Calculated properties

## ordered Hg0.5Zn0.5Se [P-4m2], neutral mercury-on-selenium antisite, relative to the pure elements, supercell of 32 atoms
HSE06 results
E_form: 2.62 eV

## RbPb2Br5 [I4/mcm], neutral lead-site vacancy, relative to the pure elements, supercell of 32 atoms
PBEsol+D3(BJ) results
remark: doubtful: it includes the strain energy of another functional's geometry
E_form: 4.00 eV

## La2AuGe [Fm-3m]
PET-OMat-S (machine-learned potential) results
V/N: 27.0 A^3/atom

## BiTeSe4 [P-1]
LDA results
remark: doubtful: it includes the strain energy of another functional's geometry
formation energy per atom: -0.04 eV atom⁻¹

## Zr5Te4 [I4/m], N substituting for Te, 1 in 12
MACE-MPA-0 (machine-learned potential) results
substitution energy: 0.48 eV

## Ba3Pd4Zn4 [I-43m]
PBEsol results
density of states within about 0.4 eV of the Fermi energy: 0.559 states/eV per atom
Voigt–Reuss–Hill shear modulus: 23.25 GPa
modulus of elasticity (Hill average): 62.48 GPa
elastic constant C11: 99.37 GPa
elastic constant C12: 50.11 GPa
elastic constant C44: 22.38 GPa

## Sr3Bi2Se6 [R-3m], tin incorporated on the bismuth sublattice, 1 out of 6
PBEsol results
total magnetic moment per cell: 0.968 μ_B
largest atomic spin magnetic moment: 0.244 μ_B

## ordered Hf0.375Zr0.625N [R-3m]
r2SCAN+SOC results
density of states within about 0.4 eV of the Fermi energy: 0.313 states/eV per atom